Calculated properties

r²SCAN+rVV10 predicts that a surface O atom (bonded to 3 Zr, and to P of the adsorbate; 0.6 Å below the adsorbate-free surface's top heavy atom) beside reacted PCl3 (split into ClP (on O) and 2 × Cl (on Zr)) on monoclinic ZrO₂(-111) hydroxylated to 4.5 bridged OH groups/nm² (coverage 0.75 per nm²) (remark: other products may be lower) has a shortest O–Zr bond length of 2.34 Å, a longest O–Zr bond length of 2.63 Å and a d(O–P_ads) of 1.63 Å.